DFT results

transition-state theory on rev-vdW-DF2//r²SCAN+rVV10 gives Mo(CO)6 adsorbed on a full inhibitor layer of butyl(dimethylamino)dimethylsilane (bound by SiMe2(nBu)(NMe2) + H* → SiC6H15* + C2H7N; 2.1 per nm²), less one molecule per cell, on a-SiO₂ slab with 4.1 surface OH per nm² (in-plane cell area 1.45 nm²) (remark: not checked against measurements; one patch of a glass that a learned potential made; the slab has a lower form; with estimated vibrations) an Arrhenius activation energy for molecular desorption (250 °C) of 0.36 eV, a 150 °C rate constant for desorption as the intact molecule, as log10(k/s⁻¹) of 12.2 and a 250 °C rate constant for desorption as the intact molecule, as log10(k/s⁻¹) of 13.0.

r²SCAN gives an O atom (bonded to 1 Ga and 2 Zn; 3.91 Å from the defect) at interstitial H (charge -1; as a hydroxyl; nearest metals Zn at 2.6 Å, Zn at 2.6 Å, In at 2.7 Å, Ga at 2.8 Å and Ga at 3.1 Å) in amorphous InGaZnO₄ with a low mass density of 4.75 g cm⁻³ (remark: not checked against measurements; a learned potential made the glass; metals trap two of the electrons, and in HSE06 such forms are almost never as stable as charge +1; without the cell's charged background, about 0.2 eV higher per unit of positive charge; with the core hole its sign may differ) an initial-state O 1s core-level binding energy shift relative to the O average in the defect-free film of -0.34 eV and an initial-state O 1s core-level binding energy shift relative to the same atom in the defect-free structure of -0.02 eV.

r²SCAN+rVV10 predicts that calcium-doped ZrO₂ in the polar Pca2_1 phase, Ca on 3.12% of cation sites with compensating V_O on 1.56% of O sites ((111) layer under equibiaxial strain of +3%, one Zr₃₁CaO₆₃ special quasi-random cell, domain-wall-free switching through Pbcm with oxygen displaced across the cation layers) has an average displacement of the anions with respect to the cations of 0.880 angstrom and an effective charge per anion over the polarization reversal path of -2.01 e.

r²SCAN+rVV10//rev-vdW-DF2 gives SiCl₂CH₃* dissociation to SiClCH₃* + Cl* on the CoSi(100) surface exposing both Co and Si (remark: the same calculation in rev-vdW-DF2 missed its lab check; the slab's lower magnetic state isn't used) an Ea from the adsorbed reactant of 0.10 eV.

B2GP-PLYP-D3(BJ)//ωB97X-D3(BJ) gives the gas-phase dissociative electron attachment e⁻ + SnH2(thf) → SnH(thf)⁻ (as loosely held pieces) + H (thf: tetrahydrofuran) (remark: not checked against measurements) a thermodynamic threshold energy at 0 K of 1.89 eV.

r²SCAN-D4//ωB97X-D3(BJ) predicts that gaseous NiF(dmap) (name: (1-dimethylamino-2-propoxo)fluoronickel) (remark: not checked against measurements; the double hybrid and the other functionals disagree) has an E(neutral) − E(anion) with both at the neutral equilibrium geometry of 0.51 eV.

r²SCAN predicts that the antimony–vacancy pair moving on the silicon sublattice in 4H-SiC (path: the lowest for long-range travel, charge -2) (remark: not checked against measurements) has a diffusion barrier of 2.74 eV.

rev-vdW-DF2 predicts that the reaction Ru(EtCp)2(g) + 5 H2(g) → Ru(s) + 7 C2H4(g) (remark: this method missed its lab check, putting depositions too far uphill) has an electronic reaction energy ΔEr of 2.36 eV, a Gibbs free energy change at 200 °C for gaseous reactants and products each at 1 bar of 1.04 eV, a Gibbs free energy change at 300 °C for gaseous reactants and products each at 1 bar of 0.67 eV and a Gibbs free energy change at 400 °C for gaseous reactants and products each at 1 bar of 0.32 eV.

optB88-vdW//r²SCAN+rVV10 gives HfCl4 adsorbed on a full inhibitor layer of benzenethiol (bound by PhSH → C6H5* + S* + ½ H2; 2.0 per nm²) on clean W(110) surface (in-plane cell area 1.48 nm²) (remark: not checked against measurements) an E_ads of the molecule (negative = bound) of -1.23 eV.

transition-state theory on rev-vdW-DF2//r²SCAN+rVV10 gives isopropoxodimethylaluminium adsorbed on a full inhibitor layer of butanethiol (bound by BuSH → C4H9S* + ½ H2; 6.1 per nm²), less one molecule per cell, on clean Cu(111) surface (in-plane cell area 1.48 nm²) (remark: not checked against measurements; the inhibitors move aside, over an unknown barrier; with estimated vibrations) a 150 °C rate constant for desorption as the intact molecule, as log10(k/s⁻¹) of 11.8.

rev-vdW-DF2 predicts that dissociation of adsorbed Rh(CH₃C(O)CHC(CH₂)O) into Rh* and CH₃C(O)CHC(CH₂)O* on Rh(111) (remark: this method missed its lab check) has an Ea from the adsorbed reactant of 0.71 eV.

CCSD(T)//ωB97X-D3(BJ) predicts that the gas-phase abstraction TiCl4 + H → TiCl3 + HCl (remark: the same calculation in ωB97M-V missed its lab check on activation energies; its basis overbinds saddles with such heavy atoms, so the barrier is probably too low) has an activation enthalpy ΔH‡ at 298 K for the doublet pathway from isolated reactants of 34.3 kJ mol⁻¹.

HSE06+rVV10 on r²SCAN+rVV10 geometries predicts that one Nb atom on substrate-free graphene with a V6 hole (one C6 ring removed) and one F attached to each of its 6 rim atoms (remark: not checked against measurements; a trap on the path costs more to leave) has an activation energy for penetration of the sheet from the site where it lands of 0.73 eV.

r²SCAN predicts that tetragonal (P42/nmc) HfO₂:Ba with Ba at a cation-site fraction of 3.12% and compensating V_O at an O-site fraction of 1.56% (in-plane cell vectors of the polar phase's (111) plane scaled by +1% biaxial strain, own orientation of lowest energy, one special quasi-random Hf₃₁BaO₆₃ cell) (remark: not checked against measurements; the tetragonal cell is distorted, and is tetragonal only on average) has an average high-frequency dielectric constant ε∞ of 4.72.

ωB97M-V//ωB97X-D3(BJ) predicts that the gas-phase dissociative electron attachment e⁻ + nBuOH → CH2CH2OH + C2H5⁻ (parent molecule: 1-butanol) (remark: not checked against measurements) has a thermodynamic threshold energy at 0 K of 3.98 eV.

HSE06//r²SCAN+rVV10 predicts that the removal of one surface atom as GeCl(g) on Si₀.₅Ge₀.₅(100)-(2×1), one H on each dimer atom, with 6.5 H nm⁻² subsequently substituted by Cl (1.23 nm² slab cell) (remark: not checked against measurements; an upper bound; one random arrangement of the alloy) has an E_removal (easiest site found, any ligands from the surface) of 4.81 eV.